Ru at the Σ3 (112)[1-10] symmetric tilt grain boundary in fcc Cu, one solute atom per 0.63 nm²
functional: DFT (PBEsol)
remark: the same calculation in r2SCAN missed its lab check
segregation energy from a substitutional site in bulk Cu (negative if bound) (most stable site): -0.08 eV